DFT results

With AM05, we obtain for orthorhombic Au2O (space group No. 74) (remark: doubtful: it relaxed to a cell whose proportions differ from the given one's by over 8%) a volume of 16.4 Å³ per atom.
Calculations on Sc5GaN6 (space group C2/m) (+3% biaxial strain in the (001) plane) with hybrid DFT (HSE06) yield a lattice constant a of 5.628 Å, a lattice constant b of 9.741 Å, a lattice constant c of 5.420 Å, a density of 4.511 g/cm³, a mean distance to the nearest neighbour of 2.251 Å and a shortest distance from Sc to its first shell of neighbours of 2.244 Å.
With AM05, we obtain for rhombohedral Cr3GaTiSe8 (space group No. 160) (parallel spin configuration) a net magnetic moment of 0.69 μB per atom.
Calculations on monoclinic Mg2Cd4Se2S3Te (space group No. 8) (applied [100]–[010] shear of +5.4%) with DFT (r2SCAN) yield a mean electron effective mass of 0.16 electron masses.
Calculations on rhombohedral Sc2Se2S (space group No. 160) with rev-vdW-DF2 yield an elastic constant C13 of 13.15 GPa, an elastic constant C33 of 45.30 GPa, an elastic constant C44 of 10.34 GPa and a Poisson's ratio (Hill average) of 0.256.
With DFT (r2SCAN), we obtain for a nanosheet of ordered W0.5Mo0.5S1.5Se0.5 (+1% in-plane uniaxial strain perpendicular to the shortest lattice vector) (remark: doubtful) an ionization potential of 6.04 eV.
Calculations on CuAu-ordered InGaP2 (space group P-4m2) (-1.2% biaxial strain in the (001) plane) with DFT (PBEsol) yield a volume of 22.3 Å³ per atom.
Calculations on trigonal LaMnSbO6 (space group No. 149) (under biaxial strain of +1% in the (0001) plane) with hybrid DFT (HSE06) yield a largest spin moment on one atom of 2.783 μB.